Simulation summary

h-BN [P6₃/mmc], C_B-C_N complex, experimental lattice parameters, charge state -1, S = 1/2, approximately C_2v symmetry by r2SCAN on HSE06 geometries => net spin on all the B atoms 0.53 electrons, net spin on all the C atoms 0.42 electrons, net spin on all the N atoms 0.05 electrons